Simulation summary

triclinic Pb6Te3SeBr4 [P1]; DFT-PBEsol; V/N: 36 A^3/atom
hexagonal Ta4Nb3 [P6/mmm]; DFT-r2SCAN; V/N: 18 A^3/atom
monoclinic MgCu2SiSe3Te [Cm]; DFT-r2SCAN; V/N: 23 A^3/atom
monoclinic Ti2Ta2C3 [C2/m]; DFT-r2SCAN; V/N: 12 A^3/atom
tetragonal TlAlSe2 [I4/mcm]; r2SCAN+rVV10; V/N: 26 A^3/atom
monoclinic Cu3AgHf2P4 [Cm]; PET-OMat-S (machine-learned potential); V/N: 16 A^3/atom
RbLi2YCl6 [R-3]; DFT-HSE06; V/N: 30 A^3/atom
triclinic K4As3PH4 [P1]; DFT-PBEsol; V/N: 26 A^3/atom
tetragonal KHBr2 [I4/mcm]; DFT-PBEsol; V/N: 27 A^3/atom
orthorhombic ordered In0.5Ga0.5Se0.75S0.25 [Fmm2]; PET-OMat-S (machine-learned potential); V/N: 26 A^3/atom
ZrCoGa [P-62m]; DFT-r2SCAN; V/N: 15 A^3/atom
tetragonal K3Rb2AuO2Te [P-4m2]; MACE-MPA-0 (machine-learned potential); V/N: 32 A^3/atom